{"formula": "clean Si(001)-2×1, strained by +1.5% in its plane", "case": "reaction GeH4(g) → GeH3* + H* (dissociative adsorption) at the two atoms of one dimer (bare Si and bare Si), 2.44 nm² cell", "xc": "transition-state theory on r²SCAN+rVV10", "remark": "this method missed its lab check on barriers", "log10 of the rate constant of crossing the barrier in s⁻¹ (from the adsorbed state, 800 °C)": 10.9, "log10 of the rate constant of crossing the barrier in s⁻¹ (from the adsorbed state, 1000 °C)": 11.1}
{"formula": "otherwise chlorine-covered, 2×1-reconstructed (001) surface of silicon", "case": "reaction CH3* + H* → CH4(g) (recombinative desorption) at the two atoms of one dimer (Si-CH3 and Ge-H), lateral cell size 2.36 nm²", "xc": "transition-state theory on rev-vdW-DF2//r²SCAN+rVV10", "remark": "r2SCAN+rVV10 missed its lab check on barriers; a higher saddle may lie on the way; other bonds change too; the surface rearranged as it relaxed", "log10 of the rate constant of crossing the barrier in s⁻¹ (400 °C)": -2.7, "log10 of the rate constant of crossing the barrier in s⁻¹ (600 °C)": 1.0, "log10 of the rate constant of crossing the barrier in s⁻¹ (800 °C)": 3.3, "log10 of the rate constant of crossing the barrier in s⁻¹ (1000 °C)": 5.0}
{"formula": "hydroxylated α-cristobalite SiO₂(101) with 4.9 single silanols per nm²", "case": "reaction O-InMe2* + H2O + H2O → O-InMe(OH)* + CH4 + H2O (co-reactant's ligand exchange; following O-H* + InMe3 → O-InMe2* + CH4; the grafted In is bonded to one O and one OH of the surface), lateral cell area of 1.63 nm²", "xc": "transition-state theory on rev-vdW-DF2//r²SCAN+rVV10", "remark": "r2SCAN+rVV10 missed its lab check on barriers", "log10 of the rate constant of crossing the barrier in s⁻¹ (from the adsorbed state, 100 °C)": 0.2, "log10 of the rate constant of crossing the barrier in s⁻¹ (from the adsorbed state, 200 °C)": 2.9, "log10 of the rate constant of crossing the barrier in s⁻¹ (from the adsorbed state, 300 °C)": 4.6, "log10 of the rate constant of crossing the barrier in s⁻¹ (from the adsorbed state, 400 °C)": 5.9}
{"formula": "clean Si(001)-2×1 with one As atom just underneath the site", "case": "reaction PH3(g) → PH2* + H* (dissociative adsorption) at the two atoms of one dimer (bare Si and bare Si), lateral cell area of 2.36 nm²", "xc": "transition-state theory on HSE06-D3(BJ)//r²SCAN+rVV10", "remark": "r2SCAN+rVV10 missed its lab check on barriers; its electronic state is in doubt", "log10 of the rate constant of crossing the barrier in s⁻¹ (from the adsorbed state, 1000 °C)": 9.4}
{"formula": "Cu(111) surface, no adsorbates or surface termination groups", "case": "reaction F* + H* → HF (ligand's removal by adsorbed hydrogen; following HF → F* + H*), lateral cell area of 0.88 nm²", "xc": "transition-state theory on RPBE//r²SCAN+rVV10", "remark": "not checked against measurements", "log10 of the rate constant of crossing the barrier in s⁻¹ (100 °C)": 1.9, "log10 of the rate constant of crossing the barrier in s⁻¹ (200 °C)": 4.5, "log10 of the rate constant of crossing the barrier in s⁻¹ (300 °C)": 6.3, "log10 of the rate constant of crossing the barrier in s⁻¹ (400 °C)": 7.5}
{"formula": "amorphous AlOF", "case": "ligand transfer F* + TiCl4 → Cl* + TiFCl3, which hands Cl to a top Al atom (originally bonded to 4 F and 2 O), 1.39 nm² cell", "xc": "transition-state theory on HSE06-D3(BJ)//r²SCAN+rVV10", "remark": "r2SCAN+rVV10 missed its lab check on barriers; a higher saddle may lie on the way; a lower path may exist; one site of one small amorphous model; the barrier may be largely the molecule's release from another site; the products lie above the transition state; the starting site has a lower form", "log10 of the rate constant of crossing the barrier in s⁻¹ (from the adsorbed state, 150 °C)": -8.6, "log10 of the rate constant of crossing the barrier in s⁻¹ (from the adsorbed state, 250 °C)": -4.7, "log10 of the rate constant of crossing the barrier in s⁻¹ (from the adsorbed state, 350 °C)": -2.0}
{"formula": "otherwise adsorbate-free GaN(11-20) surface", "case": "reaction C2H5* + H* → C2H6(g) (recombinative desorption) at two bonded surface atoms (Ga-C2H5 and N-H), lateral cell area of 1.14 nm²", "xc": "transition-state theory on r²SCAN+rVV10", "remark": "this method missed its lab check on barriers", "log10 of the rate constant of crossing the barrier in s⁻¹ (700 °C)": 3.2, "log10 of the rate constant of crossing the barrier in s⁻¹ (900 °C)": 5.0, "log10 of the rate constant of crossing the barrier in s⁻¹ (1100 °C)": 6.2}
{"formula": "clean Si(001)-2×1, with one P atom just under the site", "case": "reaction Si2H6(g) → Si2H5* + H* (dissociative adsorption) at the two atoms of one dimer (bare Si and bare Si), 2.36 nm² cell", "xc": "transition-state theory on r²SCAN+rVV10", "remark": "this method missed its lab check on barriers", "log10 of the rate constant of crossing the barrier in s⁻¹ (from the adsorbed state, 800 °C)": 10.9, "log10 of the rate constant of crossing the barrier in s⁻¹ (from the adsorbed state, 1000 °C)": 11.2}